DFT results

Q: What does DFT (r2SCAN) give for W self-diffusion along the Σ19 (116)[1-10] symmetric tilt grain boundary in bcc W (remark: this method missed its lab check)?
A: The formation energy of the W vacancy is 1.32 eV and the formation energy of the W self-interstitial is 0.46 eV.